Q: What does rev-vdW-DF2 give for SiH3SiH2 adsorbed on Ir(111) precovered with 13.6 F per nm² (1.03 nm² cell)?
A: The d(Si_ads–Ir_surf), shortest is 2.50 Å, the d(H_ads–Ir_surf), shortest is 1.68 Å, the longest Si–H bond in the adsorbed species is 1.67 Å and the internal Si-Si bond length of the adsorbate is 2.34 Å.

Q: What does rev-vdW-DF2 give for SiH3 adsorbed on Si-terminated IrSi(011) (axes b < a < c) (remark: some starts fell apart, so it may be short-lived)?
A: The d(Si_ads–Ir_surf), shortest is 2.36 Å, the d(H_ads–Ir_surf), shortest is 1.72 Å and the longest Si–H bond in the adsorbed species is 1.78 Å.